Computed values

rev-vdW-DF2 gives atomic C overlayer on the Ni-Si co-terminated (111) face of NiSi (surface cell area 1.16 nm²) a work function (0.9 per nm²) of 4.84 eV, a mean Bader charge per adsorbate (0.9 per nm²) of -2.21 e, a work function (5.2 per nm²) of 4.81 eV and a mean Bader charge per adsorbate (5.2 per nm²) of -2.20 e.
rev-vdW-DF2 predicts that an adlayer of WCp on W(110) (surface cell area 1.78 nm²) (remark: at best metastable in rev-vdW-DF2) has a work function (4.5 per nm²) of 3.13 eV and a mean Bader charge per adsorbate (4.5 per nm²) of -0.46 e.